First-principles data

[LDA] orthorhombic HfTaNb2N4 (space group No. 25), -1% biaxial strain in the (001) plane: calculated E_gap = 0.0 eV
[HSE06@PBE] GeSb2Te4, 2D slab, -1% uniaxial strain along a shortest lattice vector (remark: doubtful: the step to a band edge, which was taken from another method's bands, may not hold here): calculated E_gap = 1.1 eV
[PBE] rhombohedral InGaAl2Se6 (space group No. 146), -1.2% biaxial strain in the (0001) plane: calculated E_gap = 0.0 eV
[HSE06@PBE] monoclinic Rb6ClBr5 (space group No. 12): calculated E_gap = 5.3 eV